NiCl₂ on the Al/Ni-terminated (110) surface of NiAl at an initial C₂H₅ coverage of 5.3 nm⁻², 0.94 nm² cell
functional: rev-vdW-DF2
remark: the layer rearranges into a lower form than its reference
shortest Ni-Al distance (adsorbate Ni, surface Al): 2.32 Å
nearest-neighbor distance from adsorbate Ni to surface Ni: 2.58 Å
shortest Cl-Ni distance (adsorbate Cl, surface Ni): 2.36 Å
intra-adsorbate Ni–Cl bond length: 2.14 Å